DFT results

Al(C2H5)2(acac) adsorbed on Al-terminated NiAl(100), acac: acetylacetonate | rev-vdW-DF2 | minimum adsorbate–surface C–Al distance: 2.16 Å | minimum adsorbate–surface O–Al distance: 1.90 Å | longest aluminum-carbon bond length in the adsorbate: 1.99 Å | length of the longest C-C bond within the adsorbed species: 1.54 Å | longest aluminum-oxygen bond length in the adsorbate: 1.90 Å | longest carbon-oxygen bond length in the adsorbate: 1.48 Å
CH2C(CH2)NH adsorbed on Al/Cu-terminated η2-CuAl(001) (axes b < c < a) | rev-vdW-DF2 | minimum adsorbate–surface C–Al distance: 2.07 Å | minimum adsorbate–surface N–Al distance: 1.96 Å | C–H bond length in the adsorbate: 1.10 Å | length of the longest C-C bond within the adsorbed species: 1.45 Å | C–N bond length in the adsorbate: 1.36 Å | N–H bond length in the adsorbate: 1.03 Å